compound  space group  method  volume [Å³ per atom]
InGaAl₂O₆  Cm  PBEsol  10.8